Calculated properties

At the BLYP level, La2FeAlO6 [P4/mmm] shows a mean density of states in a window of roughly ±0.2 eV centred on E_F of 0.258 states/eV per atom and a spin polarisation in the vicinity of the Fermi level of -58.18 %.
According to PBE, NaAu5 [P6/mmm] has a mean density of states in a window of roughly ±0.2 eV centred on E_F of 0.209 states/eV per atom.
According to PBE, FeB-type ZrSi has a mean density of states in a window of roughly ±0.2 eV centred on E_F of 0.256 states/eV per atom.
According to r²SCAN, RuNi [R-3m] has a mean density of states in a window of roughly ±0.2 eV centred on E_F of 1.248 states/eV per atom.
According to PBEsol, Ti4CN3 [Cmmm] has a mean density of states in a window of roughly ±0.2 eV centred on E_F of 0.357 states/eV per atom.
According to PBEsol, a 2D form of MoZrTaSe6 has a mean density of states in a window of roughly ±0.2 eV centred on E_F of 0.566 states/eV per atom and a maximum site-projected spin moment of 0.000 Bohr magnetons.
At the LDA level, PtNi3GeSi3 [Pm] (+3% axial strain in the [001] direction) shows a mean density of states in a window of roughly ±0.2 eV centred on E_F of 0.365 states/eV per atom.
According to LDA, BiTiO3 [P4mm] has a mean density of states in a window of roughly ±0.2 eV centred on E_F of 0.542 states/eV per atom and a maximum site-projected spin moment of 0.004 Bohr magnetons.